[optB88-vdW] GeSi (Iba2): density of states within about 0.2 eV of the Fermi level = 0.131 states/eV per atom
[PBEsol+D3(BJ)+SOC] rhombohedral AgYSSe (R3m, #160), lattice fixed to that of NaYSSe: lowest optical phonon at the zone centre (negative if imaginary) = 19.52 cm⁻¹
[PET-OMat-S (machine-learned potential)] trigonal CrNbWN₃ (P3m1, #156) (remark: not the ground state): elastic constant C11 = 488.1 GPa, elastic constant C12 = 150.0 GPa, elastic constant C13 = 125.7 GPa, elastic constant C33 = 584.9 GPa, elastic constant C44 = -1006 GPa
[SCAN] tetragonal NiCu₄ (I4/m, #87): density of states within about 0.4 eV of the Fermi level = 0.475 states/eV per atom
[r²SCAN+SOC] cubic Na₂Rh (Fm3̄m, #225), under 2 GPa pressure: density of states within about 0.2 eV of the Fermi level = 1.629 states/eV per atom, largest spin moment on one atom = 0.606 μB, largest orbital moment on one atom, in size = 0.255 μB
[DFT-LDA] purple plague (AuAl₂): calculated band gap = 0.00 eV [experiment: band gap = 0 eV (a metal, no gap)]
[SevenNet-l3i5 (machine-learned potential)] triclinic ZnScTlSSe₃ (P1, #1) (remark: without LO-TO splitting): highest zone-center phonon = 298 cm-1
[LAK] orthorhombic VCr₃B₂ (Fmm2, #42) (remark: doubtful: it includes the strain energy of another functional's geometry): formation energy = -0.12 eV/atom
[OFR2] Zn2Pb2SeS3 (Pm): electron effective mass = 0.46 m_e
[DFT-LDA] CsLi2ScBr6 (R-3): calculated band gap = 3.16 eV
[PET-OMat-S (machine-learned potential)] cubic HfRu₂In (Fm3̄m, #225): volume = 16.9 Å³/atom
[r²SCAN] monoclinic LaPd₂Sn₂ (C2/m, #12): density = 8.462 g/cm³, mean distance to the nearest neighbour = 2.777 Å, lattice constant a = 11.31 Å, lattice constant b = 4.641 Å, lattice constant c = 4.748 Å, β of the conventional cell = 111.9 °
[DD-RSH-CAM] orthorhombic SrS₃ (Aea2, #41): calculated smallest direct gap = 2.688 eV
[PET-MAD-S 1.6+D3(BJ) (machine-learned potential)] KBeAs (P-6m2), on the lattice of KBeP (remark: without LO-TO splitting): highest zone-center phonon = 632 cm-1
[PET-OMat-S (machine-learned potential)] orthorhombic Mo₂NiRh (Cmmm, #65): formation energy = -0.07 eV/atom
[HSE] orthorhombic TiRh₂Si (Fmmm, #69): volume = 13.4 Å³/atom
[GGA-PBEsol] Fe5Ga (Cmmm), +1.6% biaxial strain in the (001) plane, other dimensions held: magnetic moment = 1.84 μB/atom
[DFT-LDA] LaYCo (Immm): density of states within about 0.2 eV of the Fermi level = 0.962 states/eV per atom
[HSE] rhombohedral BiAlF₆ (R3̄, #148), under 4 GPa pressure: lattice constant a = 5.020 Å, lattice constant c = 14.11 Å, density = 5.662 g/cm³, mean distance to the nearest neighbour = 1.855 Å, shortest distance from Bi to its first shell of neighbours = 2.264 Å, longest distance from Bi to its first shell of neighbours = 2.264 Å
[HSE] orthorhombic CoBiTe (Pmn2₁, #31): formation energy = -0.07 eV/atom
[HSE] tetragonal BaSrCa₂Sb₂ (I4mm, #107): calculated band gap = 0.36 eV
[TM] tetragonal ordered Zr₄Al₀.₅Ga₀.₅ (P4/m, #83): formation energy = -0.20 eV/atom
[LAK] tetragonal Al₃NAs₂ (I4̄m2, #119), under 8 GPa pressure: volume = 16.9 Å³/atom
[r²SCAN] rhombohedral In₃GaAlP₅ (R3m, #160): formation energy = -0.44 eV/atom
[r²SCAN+D3(BJ)-ATM] orthorhombic ZnBiI (Cmcm, #63), [001] axis strained uniaxially by -0.8%: energy relative to the unstrained cell = 0.285 meV/atom, uniaxial stress, positive in tension = -0.323 GPa
[HSE] orthorhombic PdNi₂AgIn₂ (Cmmm, #65): density of states within about 0.2 eV of the Fermi level = 0.326 states/eV per atom
[GGA-PBEsol] HgBiP (P3m1), on the lattice of HgSbP: density of states within about 0.2 eV of the Fermi level = 0.330 states/eV per atom, mean Fermi velocity = 9.242 10⁵ m/s
[HSE] tetragonal CoRuAu₂ (I4̄m2, #119): density of states within about 0.2 eV of the Fermi level = 0.344 states/eV per atom, spin polarisation near the Fermi level = -46.09 %, shear modulus (Hill average) = 51.02 GPa, Young's modulus (Hill average) = 138.8 GPa, elastic constant C11 = 196.5 GPa, elastic constant C12 = 143.9 GPa
[HSE] monoclinic AcLaTl₂Se₃S (Pm, #6): highest zone-centre vibration of the computed cell = 207.4 cm⁻¹, energy of mixing from AcLaTl2Se4 and AcLaTl2S4 in the P2/m structure = 2.097 meV/atom
[HSE] orthorhombic Sn₅PbSiO₈ (Imm2, #44): calculated band gap = 2.15 eV
[SCAN+rVV10] trigonal TlCdRhCl₆ (P312, #149), -1% equibiaxial strain in (101̄0): calculated smallest direct gap = 2.245 eV
[HSE] A15 Ta₃Sn, [111] axis strained uniaxially by -1%: calculated band gap = 0.00 eV [experiment: unstrained Ta3Sn (A15, Pm-3n): band gap = 0 eV (a metal, no gap)]